Calculated properties

monoclinic ZrO2, space group P21/c, with Ge substituted on 6.25% of the cation sublattice, clamped to the polar phase's (001) plane at +1% biaxial strain, in its own lowest orientation, one quasi-random Zr30Ge2O64 cell; r²SCAN+rVV10; average Z*_Born(Ge) 4.47 e; average Z*_Born(Zr) 5.29 e; average Z*_Born(O) -2.62 e